| crystal | symmetry | system | functional | remark | result |
|---|---|---|---|---|---|
| TaPtS2Se2 | C2/m, No. 12 | - | r2SCAN+rVV10 | - | average DOS within approximately ±0.2 eV of the Fermi level 0.488 states/eV per atom |
| TiVO4 | I-4m2, No. 119 | started as F222 | DFT (r2SCAN) | - | average DOS within approximately ±0.2 eV of the Fermi level 0.546 states/eV per atom; spin polarisation near the Fermi level 99.99 %; maximum site-projected spin moment 0.857 Bohr magnetons |
| CuAuO2 | R-3m | at 2 GPa | DFT-PBE | - | average DOS within approximately ±0.2 eV of the Fermi level 0.780 states/eV per atom; average electron speed at the Fermi level 2.803 10⁵ m/s; spin polarisation near the Fermi level 10.66 %; maximum site-projected spin moment 0.543 Bohr magnetons |
| Co2NiSi6 | I4/mmm, No. 139 | +2% uniaxial strain along [100] | DFT (LDA) | - | average DOS within approximately ±0.2 eV of the Fermi level 0.234 states/eV per atom; strain energy per atom 3.697 meV/atom; uniaxial stress (tension positive) 4.630 GPa |
| ZrNiGe2Si2 | C2, No. 5 | - | DFT-PBEsol | - | average DOS within approximately ±0.2 eV of the Fermi level 0.507 states/eV per atom |
| rock-salt SnAs | - | - | r2SCAN+rVV10 | - | average DOS within approximately ±0.2 eV of the Fermi level 0.311 states/eV per atom; average electron speed at the Fermi level 15.05 10⁵ m/s |
| Ta2CoCu | Amm2, No. 38 | - | DFT-PBE | - | average DOS within approximately ±0.2 eV of the Fermi level 0.966 states/eV per atom; average electron speed at the Fermi level 1.914 10⁵ m/s |
| SnReS2Se2 | P3m1, No. 156 | +1% biaxial strain in the (0001) plane | PBE+D3(BJ) | - | average DOS within approximately ±0.2 eV of the Fermi level 0.419 states/eV per atom; strain energy per atom 2.201 meV/atom; mean in-plane normal stress in the tension-positive convention 1.929 GPa |
| In4NAs3 | R3m, No. 160 | +2.4% biaxial strain in the (10-10) plane | DFT-PBE | - | average DOS within approximately ±0.2 eV of the Fermi level 0.111 states/eV per atom |
| NbReSSe3 | P3m1, No. 156 | - | DFT-PBE | - | average DOS within approximately ±0.2 eV of the Fermi level 0.755 states/eV per atom |
| GaAlBi2 | P3m1, No. 156 | - | WC | - | average DOS within approximately ±0.2 eV of the Fermi level 0.048 states/eV per atom; VRH shear modulus G 21.49 GPa; VRH Young's modulus 55.27 GPa; elastic tensor component C11 74.64 GPa; elastic tensor component C12 31.46 GPa; elastic tensor component C13 22.15 GPa |
| PbWS2Se2 | Cm, No. 8 | - | DFT (r2SCAN) | doubtful | average DOS within approximately ±0.2 eV of the Fermi level 0.248 states/eV per atom |
| AgCu2AuSn2 | I4mm, No. 107 | - | DFT-PBE | - | average DOS within approximately ±0.2 eV of the Fermi level 0.314 states/eV per atom |
| Nb3WMo3 | R3m, No. 160 | - | DFT-PBEsol | - | average DOS within approximately ±0.2 eV of the Fermi level 0.840 states/eV per atom |
| Ga3NPAs | P3m1, No. 156 | +3.6% biaxial strain in the (11-20) plane | DFT-PBEsol | - | average DOS within approximately ±0.2 eV of the Fermi level 0.091 states/eV per atom; strain energy per atom 22.38 meV/atom; mean in-plane normal stress in the tension-positive convention 5.044 GPa |
| PtPdNi2Ge4 | Pm, No. 6 | +2.4% biaxial strain in the (001) plane | DFT-PBE | - | average DOS within approximately ±0.2 eV of the Fermi level 0.265 states/eV per atom |
| LaPdSb2 | P4/nmm, No. 129 | on the lattice of LaAgSb2 | DFT (r2SCAN) | - | average DOS within approximately ±0.2 eV of the Fermi level 0.758 states/eV per atom |
| Ag2In4Sn | I4mm, No. 107 | +0.8% biaxial strain in the (100) plane | DFT-PBEsol | - | average DOS within approximately ±0.2 eV of the Fermi level 0.444 states/eV per atom; strain energy per atom 0.620 meV/atom; mean in-plane normal stress in the tension-positive convention 0.576 GPa |
| Hf2CO | R-3m, No. 166 | - | TPSS | - | average DOS within approximately ±0.2 eV of the Fermi level 0.258 states/eV per atom; average electron speed at the Fermi level 7.320 10⁵ m/s |
| SiSn | P-3m1, No. 164 | - | PW91 | - | average DOS within approximately ±0.2 eV of the Fermi level 0.282 states/eV per atom |
| NdFeAuSi3 | P-6m2, No. 187 | - | DFT (r2SCAN) | doubtful: the average over energy may be far from the value at the Fermi level itself, and can even change the other way | average DOS within approximately ±0.2 eV of the Fermi level 1.142 states/eV per atom |
| Hf2Zr3C5 | R-3m | - | DFT-PBE | - | average DOS within approximately ±0.2 eV of the Fermi level 0.149 states/eV per atom |
| TaNbN2 | C2/m, No. 12 | - | rSCAN | - | average DOS within approximately ±0.2 eV of the Fermi level 0.164 states/eV per atom |
| HfVS4 | P-6m2, No. 187 | - | WC | - | average DOS within approximately ±0.2 eV of the Fermi level 0.337 states/eV per atom; spin polarisation near the Fermi level -52.89 %; maximum site-projected spin moment 0.807 Bohr magnetons |
| B2 ScAg | Pm-3m | - | revPBE | - | average DOS within approximately ±0.2 eV of the Fermi level 0.830 states/eV per atom; average electron speed at the Fermi level 4.484 10⁵ m/s; free-carrier plasma energy averaged over all directions 5.013 eV; (ρλ)_avg over directions 10.27 10⁻¹⁶ Ω m² |
| TaSe2 | - | nanosheet, +1.2% biaxial strain in its plane | DFT (r2SCAN) | - | average DOS within approximately ±0.2 eV of the Fermi level 0.789 states/eV per atom; strain energy per atom 3.735 meV/atom; mean in-plane 2D stress (positive = tensile) 1.638 N/m |
| Ga3P2Sb | P3m1, No. 156 | - | PBEsol+SOC | doubtful | average DOS within approximately ±0.2 eV of the Fermi level 0.026 states/eV per atom |
| ZrTaN2 | P-6m2, No. 187 | -0.75% uniaxial strain along [11-20] | DFT-PBE | - | average DOS within approximately ±0.2 eV of the Fermi level 0.365 states/eV per atom; average electron speed at the Fermi level 4.436 10⁵ m/s; strain energy per atom 0.882 meV/atom; uniaxial stress (tension positive) -3.462 GPa |
| HfTaC2 | P-4m2 | +1% biaxial strain in the (100) plane | DFT-PBE | - | average DOS within approximately ±0.2 eV of the Fermi level 0.330 states/eV per atom; average electron speed at the Fermi level 5.957 10⁵ m/s |
| zinc-blende TaC | - | - | DFT-PBE | - | average DOS within approximately ±0.2 eV of the Fermi level 0.355 states/eV per atom; average electron speed at the Fermi level 7.001 10⁵ m/s |
| BaPd2Sb2 | P4/mmm, No. 123 | -1% biaxial strain in the (001) plane | DFT (LDA) | - | average DOS within approximately ±0.2 eV of the Fermi level 0.450 states/eV per atom |
| NbWSTe3 | P3m1, No. 156 | - | rev-vdW-DF2 | - | average DOS within approximately ±0.2 eV of the Fermi level 0.749 states/eV per atom |